DFT results

Within r²SCAN, La₅YAu₄Zn₂ in I4mm is found to have a formation energy of -0.68 eV per atom.
Within PBEsol, In3B2P3As2 in Imm2 is found to have a formation energy of 0.11 eV per atom.
Within optB86b-vdW, ZrTiCu in P4/mmm is found to have a formation energy of -0.11 eV per atom.
Ag₂ThAu₂Se₄ in C2/m was studied in r2SCAN+SOC (remark: doubtful: it includes the strain energy of another functional's geometry), where its formation energy equals -0.62 eV per atom.